First-principles data

Calculations on Be on Pb's site in galena (PbS) (Fm-3m) with DFT-HSE06 yield a closest beryllium–sulfur distance, charge state 0 of 2.03 Å and a beryllium displacement from the lattice site in the 0 charge state of 1.27 Å.